ωB97M(2)//PBE0-D3(BJ) run on gas-phase reaction Se(NEt2)2 → SeH(NEt2) + EtN=CHMe (remark: not checked against measurements) finished: heat of reaction at 298 K (ΔH, negative if exothermic) = 34.1 kJ mol⁻¹
ωB97M-V//ωB97X-D3(BJ) run on bimolecular gas-phase insertion step SiH₂ + SiH₄ → Si₂H₆ finished: heat of reaction ΔH at 298 K = -217.9 kJ mol⁻¹, reaction Gibbs energy Δ_rG at 100 °C and 1 bar = -165.9 kJ mol⁻¹, reaction Gibbs energy Δ_rG at 200 °C and 1 bar = -152.1 kJ mol⁻¹, reaction Gibbs energy Δ_rG at 300 °C and 1 bar = -138.4 kJ mol⁻¹, reaction Gibbs energy Δ_rG at 400 °C and 1 bar = -124.9 kJ mol⁻¹